{"compound": "α-cristobalite SiO2(101) with a single-silanol density of 4.9 nm⁻²", "system": "reaction O-Pd(acac)* + N2H4 → O-Pd(NHNH2)* + Hacac (co-reactant's ligand exchange; following O-H* + Pd(acac)2 → O-Pd(acac)* + Hacac; the grafted Pd is bonded to one O and one OH of the surface), 1.63 nm² cell", "method": "r2SCAN+rVV10", "remark": "not checked against measurements; includes a rearrangement of the surface", "binding energy of the reactant to the surface (negative if bound) [eV]": -1.81}
{"compound": "Ge(100)-(2×1), with one H on each dimer atom", "system": "reaction Ge-H* + GaMe3 → Ge-Me* + GaHMe2 (ligand's swap with surface hydrogen), 1.28 nm² cell", "method": "ωB97M-V//r2SCAN+rVV10", "remark": "not checked against measurements", "E_ads of the unreacted molecule (negative = bound) [eV]": -0.56, "reaction energy with both reactants and products at infinite separation [eV]": 0.01, "reaction energy to the adsorbed product state, referenced to the separated reactants, before desorption [eV]": -0.52, "desorption energy of the gas-phase product [eV]": 0.53}
{"compound": "H-covered Si(110) with one adatom bound to each topmost Si", "system": "etch step (*Si)(*SiH)2Si• + CHF3(g) → (*Si)(*SiH)2SiF + CHF2(g) (the dangling bond taking F from CHF3), 1.25 nm² cell", "method": "HSE06-D3(BJ)//r2SCAN+rVV10", "remark": "not checked against measurements", "adsorption energy ΔE_ads of the unreacted species (more negative = more strongly bound) [eV]": -0.17, "E_rxn (non-interacting products minus non-interacting reactants) [eV]": -0.21, "E(adsorbed products) − E(separated reactants) [eV]": -0.33, "desorption energy E_des of the volatile product [eV]": 0.12}